Calculated properties

## TiNb (P4/nmm), (001) surface, 19.3 Å film
PET-OMAD-S (machine-learned potential) results
surface energy: 1.61 J/m²

## (112̄0)-oriented rhombohedral La₂CoAlO₆ surface (R3̄, rhombohedral), 5.4 Å thick layer
GGA-PBEsol results
remark: doubtful
surface energy: 1.26 J/m²